A Cl atom (bonded to 3 W of the surface) of reacted HfCp2Cl2 (split into C10H9ClHf (on W), H (on W) and Cl (on W)) on adsorbate-free W(110) (areal coverage of 0.88 per square nanometer) was studied in PBEsol ΔSCF on r²SCAN+rVV10 geometries (remark: not checked against measurements; other products may be lower), where its core-level Cl 2p3/2 binding-energy shift (relative to Cl bonded to Hf in gaseous HfCp2Cl2, after adding the adsorbate-free surface's work function) equals 0.41 eV.

A Cl atom (bonded to Si of the surface; one of 2 alike) of reacted WOCl4 (split into Cl2OW (on Si) and 2 × Cl (on Si)) on clean (100) surface of silicon with p(2×2) ordering of buckled dimers (areal coverage of 0.85 per square nanometer) was studied in HSE06 ΔSCF on r²SCAN+rVV10 geometries (remark: not checked against measurements; other products may be lower), where its Cl 2p3/2 XPS chemical shift referenced to the Cl atom bonded to W in the free WOCl4 molecule equals -2.09 eV.

Within PBEsol ΔSCF on r²SCAN+rVV10 geometries, a Cl atom (bonded to Hf, and to In of the surface) of intact adsorbed HfCl4 on clean amorphous InGaZnO4 surface (areal coverage of 0.86 per square nanometer) (remark: not checked against measurements; one small patch, and a learned potential made the glass) is found to have a Cl 2p3/2 XPS chemical shift referenced to the Cl atom bonded to Hf in the free HfCl4 molecule of -1.38 eV.

Within RPBE ΔSCF on r²SCAN+rVV10 geometries, a Cl atom (bonded to Nb, and to 2 Rh of the surface; one of 2 alike) of intact adsorbed NbCl5 on bare Rh(111) (coverage 1.01 per nm²) (remark: not checked against measurements; at best metastable, as a reacted form is lower) is found to have a Cl 2p3/2 core-electron binding energy (CEBE) shift vs. isolated NbCl5 (Cl attached to Nb, 2.32 Å from the adjacent heavy atom), with the work function of the surface without adsorbate added of -1.71 eV.

Within r²SCAN ΔSCF on r²SCAN+rVV10 geometries, a Cl atom (in Cl3Ti; bonded to Ti, and to 2 Mo of the surface; Cl-Ti 2.48 Å, Cl-surface Mo 2.61 Å) of the adsorbed product of the step TiCl4 → TiCl3* + Cl* on adsorbate-free Mo(110) (areal coverage of 0.89 per square nanometer) (remark: not checked against measurements; the product may have lower forms) is found to have a Cl 2p3/2 binding energy shift relative to Cl bonded to Ti in gas-phase TiCl4 (work function of the adsorbate-free surface added) of -1.74 eV, an initial-state contribution to the Cl 2p3/2 core-level shift relative to Cl bonded to Ti in gas-phase TiCl4, with the work function of the adsorbate-free surface added of 0.87 eV and a core-hole screening part of the Cl 2p3/2 CLS relative to Cl bonded to Ti in an isolated TiCl4 molecule, with the pre-adsorption surface work function added to the binding energy of -2.61 eV.

Within PBEsol ΔSCF on r²SCAN+rVV10 geometries, a Cl atom (in Cl3Si; bonded to Si, and to Ir of the surface) of reacted SiCl4 (split into Cl3Si (on Ir and O) and Cl (on Ir)) on Ir(111) surface with a 1/4 ML (2×2) oxygen overlayer in fcc hollow sites (areal coverage of 0.98 per square nanometer) (remark: not checked against measurements; other products may be lower) is found to have a Cl 2p3/2 binding energy shift relative to Cl bonded to Si in gas-phase SiCl4 (work function of the adsorbate-free surface added) of -1.59 eV.

Within r²SCAN ΔSCF on r²SCAN+rVV10 geometries, a Cl atom (in ClMoO2; bonded to Mo) of the adsorbed product of the step O-H* + MoO2Cl2 → O-MoO2Cl* + HCl on hydroxylated (-111) face of monoclinic-phase HfO2 bearing 2.3 terminal and 2.3 bridging OH groups per square nanometer (areal coverage of 0.76 per square nanometer) (remark: not checked against measurements; the product may have lower forms) is found to have a Cl 2p3/2 XPS chemical shift referenced to the Cl atom bonded to Mo in the free MoO2Cl2 molecule of -2.14 eV, a Cl 2p3/2 XPS shift due to initial-state effects, relative to Mo-bound Cl in MoO2Cl2 vapor of -0.87 eV and a Cl 2p3/2 final-state shift (screening part only) vs. Mo-bonded Cl in MoO2Cl2(g) of -1.27 eV.

Within r²SCAN ΔSCF on r²SCAN+rVV10 geometries, a Cl atom (bonded to Al of the surface) of the adsorbed product of the step MoOCl4 → MoOCl3* + Cl* on adsorbate-free Al(111) (areal coverage of 0.91 per square nanometer) (remark: not checked against measurements; the product may have lower forms) is found to have a Cl 2p3/2 binding energy shift relative to Cl bonded to Mo in gas-phase MoOCl4 (work function of the adsorbate-free surface added) of -3.80 eV, an initial-state contribution to the Cl 2p3/2 core-level shift relative to Cl bonded to Mo in gas-phase MoOCl4, with the work function of the adsorbate-free surface added of -1.89 eV and a core-hole screening part of the Cl 2p3/2 CLS relative to Cl bonded to Mo in an isolated MoOCl4 molecule, with the pre-adsorption surface work function added to the binding energy of -1.91 eV.

Within HSE06 ΔSCF on r²SCAN+rVV10 geometries, a Cl atom (bonded to O and Zr of the surface; accepting an H bond from O) of reacted Cl2 (split into Cl (on Zr) and ClHO (with OH from the slab, on Zr)) on monoclinic ZrO2(-111) hydroxylated to 4.5 bridged OH groups/nm² (areal coverage of 0.75 per square nanometer) (remark: not checked against measurements; other products may be lower; less sure, as electrons probably drifted into a level that the hole pulls down) is found to have a chemical shift ΔE_b of the chlorine 2p3/2 binding energy relative to chlorine bonded to chlorine in Cl2 vapour of -2.00 eV.

Within HSE06 ΔSCF on r²SCAN+rVV10 geometries, a Cl atom (in Cl4Mo; bonded to Mo; one of 2 alike) of the adsorbed product of the step MoCl5 → MoCl4* + Cl* on clean α-Al2O3(0001) slab (areal coverage of 0.73 per square nanometer) (remark: not checked against measurements; the product may have lower forms) is found to have a Cl 2p3/2 XPS chemical shift referenced to the Cl atom bonded to H in the free HCl molecule of -4.12 eV.

A Cl atom (bonded to 3 In of the surface) of the adsorbed product of the step MoO2Cl2 → MoO2Cl* + Cl* on pristine bixbyite-type In2O3(111) (areal coverage of 0.56 per square nanometer) was studied in PBEsol ΔSCF on r²SCAN+rVV10 geometries (remark: not checked against measurements; the product may have lower forms), where its Cl 2p3/2 XPS chemical shift referenced to the Cl atom bonded to Mo in the free MoO2Cl2 molecule equals -2.06 eV.

A Cl atom (bonded to Mo, and to Ti of the surface; one of 2 alike) of intact adsorbed MoO2Cl2 on bare TiN(100) surface (areal coverage of 0.86 per square nanometer) was studied in PBEsol ΔSCF on r²SCAN+rVV10 geometries (remark: not checked against measurements), where its Cl 2p3/2 binding energy shift relative to Cl bonded to Mo in gas-phase MoO2Cl2 (work function of the adsorbate-free surface added) equals -4.72 eV.

A Cl atom (bonded to Al) of intact adsorbed AlMe2Cl on α-cristobalite SiO2(101) with 2.4 OSiMe3 and 2.4 OH per nm² (coverage 0.61 per nm²) was studied in HSE06 ΔSCF on r²SCAN+rVV10 geometries (remark: not checked against measurements; one of several forms of this termination), where its core-level Cl 2p3/2 binding-energy shift (relative to Cl bonded to Al in gaseous AlMe2Cl) equals -2.14 eV.

A Cl atom (bonded to Si; one of 2 alike) of intact adsorbed SiCl4 on Si3N4(0001) (β phase, NH2: 6.0 nm⁻², NH: 6.0 nm⁻²) (areal coverage of 0.67 per square nanometer) was studied in r²SCAN ΔSCF on r²SCAN+rVV10 geometries (remark: not checked against measurements), where its Cl 2p3/2 XPS chemical shift referenced to the Cl atom bonded to Si in the free SiCl4 molecule equals -3.11 eV, its Cl 2p3/2 XPS shift due to initial-state effects, relative to Si-bound Cl in SiCl4 vapor equals -2.02 eV and its Cl 2p3/2 final-state shift (screening part only) vs. Si-bonded Cl in SiCl4(g) equals -1.09 eV.

A Cl atom (bonded to Al, and to Ni of the surface) of intact adsorbed AlCl3 on clean NiSi(010) surface (indexed in Pnma with b as the shortest axis) (areal coverage of 0.89 per square nanometer) was studied in PBEsol ΔSCF on r²SCAN+rVV10 geometries (remark: not checked against measurements; the thin slab distorts; the surface is metastable, as it has a lower form), where its Cl 2p3/2 binding energy shift relative to Cl bonded to Al in gas-phase AlCl3 (work function of the adsorbate-free surface added) equals -2.70 eV.

Within r²SCAN ΔSCF on r²SCAN+rVV10 geometries, a Cl atom (in ClMoO2; bonded to Mo) of the adsorbed product of the step MoO2Cl2 → MoO2Cl* + Cl* on bare AlN(10-10) surface (areal coverage of 1.08 per square nanometer) (remark: not checked against measurements; the product may have lower forms) is found to have a Cl 2p3/2 XPS chemical shift referenced to the Cl atom bonded to Mo in the free MoO2Cl2 molecule of -2.89 eV, a Cl 2p3/2 XPS shift due to initial-state effects, relative to Mo-bound Cl in MoO2Cl2 vapor of -1.51 eV and a Cl 2p3/2 final-state shift (screening part only) vs. Mo-bonded Cl in MoO2Cl2(g) of -1.38 eV.